aluminum nitride, substitutional Sr impurity at the Al site (Sr_Al), charge +1, spin 1, about Cs symmetry, nucleus: Al with 4 N at 1.85 to 1.94 Å, 1.94 Å from the atom with the most spin, mean of 2 alike; PBEsol on HSE06 geometries (remark: the isotropic part lacks core polarization); ²⁷Al Fermi contact coupling A_iso -6.86 MHz; ²⁷Al anisotropic hyperfine constant b (A∥ = a + 2b) 0.28 MHz